First-principles data

Task: estimate the LAK on r2SCAN+rVV10 geometries result for 2H-WS2 (space group P63/mmc) with Si replacing 2.08% of the S atoms (7.7×10²⁰ cm⁻³) (layered bulk, neutral dopants in a periodic supercell, undoped r2SCAN+rVV10 lattice parameters, without SOC) (remark: not checked against measurements).
Answer: undoped-host energy of the conduction valley 0.25 of the way from K toward H, measured from the CBM 0.163 eV and doping-induced change in the energy of the electron valley at 0.25 along the K→H line above the conduction band edge 0.027 eV